Simulation summary

Formula; Symmetry; System; Functional; Result
SrPd2Ga3; P6/mmm; (10-10)-oriented surface; RPBE; adsorption energy of atomic hydrogen at the GGA-RPBE level -0.27 eV
wolframite-type ScTaO4; P2/c; -; r²SCAN; magnetization M 0.00 μ_B/atom